Calculated properties

formula, space group, case, method, surface energy σ [J/m2]
trigonal K₃I₂Br, "P3̄m1, no. 164", (213̄2)-oriented surface, r2SCAN meta-GGA, 0.18